Calculated properties

[optB88-vdW//rev-vdW-DF2] reaction W(N(CH3)2)* + H* → W* + HN(CH3)2* on W(110) (remark: the same calculation in rev-vdW-DF2 missed its lab check; the saddle is only one stage's, and another may be higher; DFT didn't follow the whole path): activation energy relative to the separately adsorbed reactants = 1.19 eV
[RPBE//rev-vdW-DF2] reaction CH2C(CH2)CHO* + O* → CH2C(CH2)CO* + OH* on the Ru(10-11) surface: activation energy relative to the separately adsorbed reactants = 1.35 eV
[r²SCAN+rVV10//rev-vdW-DF2] reaction MoO2Cl2* + B* → MoO2Cl* + BCl* on the Mo(110) surface (remark: the same calculation in rev-vdW-DF2 missed its lab check): activation energy relative to the separately adsorbed reactants = 0.99 eV
[RPBE//rev-vdW-DF2] reaction Rh(cod)(Cp)* + O* → Rh(cyclo[CCHCHCHCH])(cod)* + OH* on Rh(111) precovered with 7.6 O per nm², 1.57 nm² cell, cod: 1,5-cyclooctadiene (remark: the layer rearranges into a higher form than its reference, and a lower one may exist; the search may have missed a lower arrangement of the layer): activation energy relative to the separately adsorbed reactants = 0.82 eV